| crystal | system | theory | remark | result |
|---|---|---|---|---|
| AlN(0001), with NH2 on three in four of the top Al atoms and NH3 on the rest, carrying the product of N-H* + Ru(EtCp)2 → N-Ru(EtCp)* + EtCpH | reaction Ru(EtCp)* + H2 → RuH* + EtCpH, supercell area of 1.00 nm² | optB88-vdW//r2SCAN+rVV10 | not checked against measurements; a higher saddle may lie on the way; the polar slab has an unscreened field; the precursor's own reaction is doubtful; the reference surface relaxed to a lower form | activation energy from the adsorbed state 1.38 eV; apparent activation energy relative to the separated reactants 1.27 eV |
| the gas-phase dissociative electron attachment e⁻ + SiMeF2 → SiF2 + CH3⁻ | - | CCSD(T)//ωB97X-D3(BJ) | not checked against measurements | thermochemical threshold at 0 K 1.70 eV |
| freestanding (101)-oriented ZrO2 thin film 8 cation layers thick, cut from the ferroelectric orthorhombic Pca2_1 phase | polar axis along c, 3 HF adsorbed on each surface per 37 Å² cell | r2SCAN+rVV10 | not checked against measurements; includes the effect of the field from its faces' net charge; it may have no barrier to the lower form; only metastable | surface excess stress per side of the slab, parallel to the 5.06 Å cell axis (negative if compressive) -1.41 N/m; half the slab's total excess 2D stress perpendicular to the 5.06 Å lattice vector (tensile positive) -1.09 N/m; magnitude of the excess stress σxy per face (x along the 5.06 Å cell edge) 0.57 N/m |
| wurtzite Al0.75Sc0.25N:Mg (6.25% of cation sites) with compensating N vacancies (2.08% of N sites) | relaxed lattice parameters and positions (zero stress), one Al33Sc12Mg3N47 SQS, no configurational averaging | r2SCAN meta-GGA | not checked against measurements | a lattice parameter 3.250 Å; unit-cell parameter c 5.006 Å |
| dissociation of adsorbed CH3N into CH2N* and H* on Si-terminated t-WSi2(112) (tetragonal) | - | optB88-vdW//rev-vdW-DF2 | not checked against measurements | reaction energy at infinite separation of the adsorbed species 0.05 eV |
| w-GaN:Gd with Gd at 41.7% of cation sites | relaxed lattice parameters and positions (zero stress), one Ga28Gd20N48 SQS, no configurational averaging | HSE06 hybrid DFT | not checked against measurements | longitudinal wave velocity along the c axis at constant electric displacement 5.55 km/s |
| atomic Cl adsorbed on GaN(0001), with three F for every four top Ga atoms | 0.95/nm² coverage | RPBE-D3//r2SCAN+rVV10 | not checked against measurements; a self-trapped state could be lower; the gap nearly closes, so it's sensitive to the cell and method; the slab has an unscreened polarization field; a bond of the surface opens | electronic adsorption energy ΔE_ads, exothermic negative -1.51 eV; ΔE_ads relative to ½ Cl2(g) -0.22 eV |
| Pca2₁ ZrO2 with 6.25% Ti on the cation sites | epitaxially strained to the (111) plane of the polar phase at +1% biaxial strain, in its own lowest-energy orientation, single Zr30Ti2O64 SQS | r2SCAN meta-GGA | not checked against measurements | smallest pseudocubic lattice constant 5.067 Å; intermediate pseudocubic lattice parameter 5.095 Å; pseudocubic long-axis length 5.322 Å |
| the gas-phase dissociation SiH(SiH3)2⁺ → SiH3SiH + SiH3⁺ | - | ωB97M-V//ωB97X-D3(BJ) | not checked against measurements | D(0 K) 3.17 eV |
| N2O/C54-TiSi2(001) adsorption system with a bare substrate | molecular adsorbate, areal density 0.64 nm⁻² | optB88-vdW | the thin slab distorts; the surface is metastable, as it has a lower form; at best metastable, as a reacted form is lower in r2SCAN+rVV10 | closest bonding distance of adsorbate O to surface Ti 1.93 Å |
| amorphous oxide with a metal composition of In:Ga:Zn = 3:1:1 | O atom (bonded to 2 In and 2 Zn; 3.10 Å from the defect) at interstitial H (charge -1; as H on metal; nearest metals Zn at 1.6 Å, Zn at 1.7 Å, In at 2.6 Å, In at 2.7 Å and In at 3.5 Å) | r2SCAN meta-GGA | such values missed their lab check; a learned potential made the glass; usually not the lowest form at this charge; includes a lasting rearrangement of the glass | nuclear quadrupole coupling constant C_Q of ¹⁷O -1.81 MHz; EFG asymmetry parameter η 0.68 |
| 2% biaxially compressed free-standing ML 2H-MoS2 containing one Mo_S defect | - | r2SCAN+rVV10 | - | favoured charge state q for EF in the middle of the gap 0.00 e |